Q: What does r2SCAN give for the (31-3) surface of eta2-CuAl (space group C2/m) (remark: on (31−3), with the saddle 0.13 eV below the gas)?
A: The Ea(NH3(g) dissociative adsorption, r2SCAN) is 0.00 eV.